DFT results

- a-In–Ga–Zn–O with cation ratio In:Ga:Zn = 1:2:1, Zn atom (bonded to 4 O; 2.79 Å from the defect) at an O vacancy (charge 0; the missing O was bonded to 1 In and 2 Ga; nearest metals Ga at 1.6 Å, In at 1.9 Å, Ga at 2.4 Å, Zn at 2.8 Å and In at 3.6 Å): DFT (r2SCAN) (remark: such values missed their lab check; a learned potential made the glass) C_Q(⁶⁷Zn) 14.3 MHz, electric field gradient asymmetry parameter 0.46
- bond cleavage in Ta(CH$_{3}$O)$_{4}$(NH)* yielding Ta(CH$_{3}$O)$_{4}$N* + H* on ε-TaN(10$\bar{1}$1) terminated by N atoms: harmonic transition-state theory on r2SCAN+rVV10//rev-vdW-DF2 (remark: the same calculation in rev-vdW-DF2 missed its lab check on barriers) base-10 logarithm of the forward reaction rate constant in s⁻¹ at 200 °C 5.0, base-10 logarithm of the forward reaction rate constant in s⁻¹ at 300 °C 6.5, base-10 logarithm of the forward reaction rate constant in s⁻¹ at 400 °C 7.5, base-10 logarithm of the per-site reverse rate constant in s⁻¹ at 300 °C and unit coverages -2.7
- 2H-MoTe$_{2}$ (P6$_{3}$/mmc, hexagonal), I substitutional on Te: r2SCAN+rVV10 Q$_{Bader}$(I), q = +1 -0.28 e, Q$_{Bader}$(I), q = 0 -0.33 e
- wurtzite GaN with Ca on 4.17% of the cation sites and Sn on 4.17% of the cation sites, stress-free, one quasi-random Ga44Ca2Sn2N48 cell: DFT (LDA) (remark: the same calculation in r2SCAN+rVV10 missed its lab check) high-frequency dielectric constant perpendicular to the c axis 5.84, extraordinary component of the high-frequency dielectric tensor, E ∥ c 6.00
- aqueous-phase scission of the indium–oxygen bond in In(OH)$_{2}$(H$_{2}$O)-OIn(OH)$_{2}$(H$_{2}$O) (a molecular model for In$_{2}$O$_{3}$) by the HF$_{2}$⁻ ion, with 3 extra explicit water molecules and 1 M etchant, route where the new group first attaches to the metal: LC-ωPBE-D3(BJ)/SMD//B3LYP-D4 (remark: this method missed its lab check; includes the metal's uptake of water; the metal may hold too few waters; forms with a further bridge, which can be much lower, were left out) Gibbs free energy of the reactant complex relative to the separated reactants at 25 °C -54.8 kJ mol⁻¹, ΔG(TS1) vs. separated reactants (In-F forms, In-O breaks, 25 °C) -19.4 kJ mol⁻¹, free energy of intermediate 1 (bond not yet cleaved, new ligand other than water bound to the metal) at 25 °C with respect to the separated reactants -71.6 kJ mol⁻¹
- a free-standing (110) film of 10 cation layers cut from rock salt (Fm-3m) GaN, 2×2 cell, with 5 H2O taken up on each face per 50 Å² cell: r2SCAN+rVV10 (remark: this method missed its lab check; the bare film is only metastable) ΔE per adsorbed H$_{2}$O with respect to the clean film (negative when adsorption is favored) -2.965 eV
- Ti$_{3}$SiC$_{2}$ (P6$_{3}$/mmc, hexagonal), K substitutional on Si: PBEsol on r2SCAN geometries (remark: not checked against measurements) dissolution energy of K with elemental bulk K and Si as reference states 4.72 eV
- amorphous oxide of Ga and Zn in the atomic ratio 2:1, O atom (bonded to 2 Ga and 1 Zn; 2.60 Å from the defect) at an O vacancy with one H 3.6 Å away (charge -1; as H on metal; the missing O was bonded to 2 Ga and 1 Zn; the metals nearest to the vacant site are Ga at 1.5 Å, Ga at 1.6 Å, Zn at 2.1 Å, Ga at 3.2 Å and Ga at 3.2 Å): DFT (r2SCAN) (remark: such values missed their lab check; a learned potential made the glass; metals trap two of the electrons; includes a lasting rearrangement of the glass) ¹⁷O NMR quadrupolar coupling parameter C_Q 5.56 MHz, electric field gradient asymmetry parameter 0.39
- thallium-doped β-Ga$_{2}$O$_{3}$ (C2/m) at a doping level of 6.3×10²⁰ cm⁻³ (1.67% of the gallium sites), neutral dopant in a periodic supercell, site coordinated by 6 O, undoped r2SCAN lattice parameters, C$_{s}$ site symmetry, without SOC: DFT (r2SCAN) (remark: not checked against measurements; another form is close in energy, and other methods may prefer it) Ω$_{cell}$ × rms electron–dopant matrix element M$_{kk}$′ for k and k′ 0.56 Å⁻¹ apart at 0.92 eV from the band edge 190 eV Å³
- diamond cubic Si (Fd-3m), Au on Si's site next to interstitial Si, net spin 0 μB at charge +1 and 1 μB at charge 0: DD-r2SCAN (remark: it has rearranged away from the named sites; one charge is never the lowest (negative U); such values missed their lab check) vertical absorption energy for exciting an electron from the defect at charge 0 to the conduction band 0.39 eV, vertical emission energy for recombination of a valence band hole with the defect in charge state 0 0.75 eV
- amorphous oxide of In and Ga in the atomic ratio 2:1, O atom (bonded to 3 In and 1 Ga; 3.02 Å from the defect) at an O vacancy holding one H (charge +1; as H on metal; the missing O was bonded to 3 In and 1 Ga; nearest metals In at 2.2 Å, In at 2.2 Å, In at 2.2 Å, Ga at 2.3 Å and Ga at 4.0 Å): LAK on r2SCAN geometries (remark: such values missed their lab check; a learned potential made the glass) ¹⁷O NMR quadrupolar coupling parameter C_Q -1.92 MHz
- organosilicate glass (SiCOH) with 25% of its bridges as Si-CH$_{2}$-Si (Si$_{32}$C$_{16}$O$_{48}$H$_{32}$ model), reaction Si-C + CH3OH → Si-OCH3 + H-C of one molecule with one Si-C bond, scission of a representative 1.88 Å bond, with 2 O and 2 C around the attacked silicon and 2 H and 2 Si around the leaving carbon, whose other bonds lie 107°, 108° and 118° from it: r2SCAN+rVV10 (remark: the glass is a bond-switching model) ΔZPE of the pre-reaction complex (vs. free molecule + bare glass) 0.04 eV, ZPE correction to the barrier measured from the separated reactants (free gas and empty glass) -0.08 eV, ZPE correction to the reaction energy (from the gas-phase molecule and pristine glass) 0.09 eV